Simulation summary

Task: estimate the DFT-PBE result for the (11-20) surface of Pb2TeS [R-3m] (4.4 Å film).
Answer: electron affinity (EA) 3.3 eV

Q: What does DFT-r2SCAN give for rutile germanium dioxide(001) [P4_2/mnm] (t_film = 5.8 Å)?
A: The electron affinity (EA) is 5.4 eV.